First-principles data

Crystal; Case; Functional; Remark; Result
N on Si's site near the interface of SiO2 on Si(001) (model 3); 7.3 Å from interface 1 on the Si side; TASK; "one site in one model; the same calculation in HSE06 missed its lab check"; Fermi energy relative to the Si VBM at which charge states 0 and -1 are equally stable 0.73 eV
interstitial H near the HfSiO₄/Si(001) interface; d = 3.7 Å into Si from interface 1, upper HfSiO₄/Si(001) face, 2-fold Si coordination for q = +1, 1-fold for q = -1; r2SCAN; "one site in one model; a metastable level in HSE06; its depth differs with its charge; the same calculation in HSE06 missed its lab check"; Fermi energy relative to the Si VBM at which charge states +1 and 0 are equally stable 0.41 eV